* process that consumes Mo(C6H6)2(g), 2 SiHCl3(g) and 2 H2(g) to deposit MoSi2(s) and evolve 2 C6H6(g) and 6 HCl(g): r2SCAN+rVV10//rev-vdW-DF2 (remark: this method missed its lab check, putting depositions too far uphill) reaction free energy at 200 °C with each gas at 1 bar -0.27 eV